DFT results

- HCO adsorbed on Mo(110) with a precoverage of 1.7 C6H6 nm⁻², slab cell with a surface area of 1.75 nm²: rev-vdW-DF2 net Bader charge of the adsorbate -1.22 e, ΔΦ_ads 0.02 eV, highest harmonic wavenumber of the adsorbate 2878 cm⁻¹
- MoCl5* on Mo3Si(110) (Si-terminated) with 14.8 H per nm² pre-adsorbed, slab cell with a surface area of 1.35 nm²: rev-vdW-DF2 (remark: the layer rearranges into a higher form than its reference, and a lower one may exist) net Bader charge of the adsorbate -1.52 e, ΔΦ_ads 0.40 eV, highest harmonic wavenumber of the adsorbate 341 cm⁻¹
- NH2 adsorbed on Ir(111) with a precoverage of 6.8 CN nm⁻², slab cell with a surface area of 1.03 nm²: rev-vdW-DF2 (remark: the search may have missed a lower arrangement of the layer) net Bader charge of the adsorbate -0.05 e, ΔΦ_ads -0.27 eV, highest harmonic wavenumber of the adsorbate 3251 cm⁻¹
- c-[CH(SiCl2)CHCHCHCH] adsorbed on Mo5Si3(110) with Si termination: rev-vdW-DF2 net Bader charge of the adsorbate -1.43 e, adsorbate-induced work function change, one adsorbate per 1.01 nm² -0.26 eV, highest harmonic wavenumber of the adsorbate 3106 cm⁻¹